[ωB97M-V//ωB97X-D3(BJ)] gas-phase dissociation GeMeF2⁺ → GeMeF + F⁺ (remark: not checked against measurements): fragmentation energy at 0 K = 12.98 eV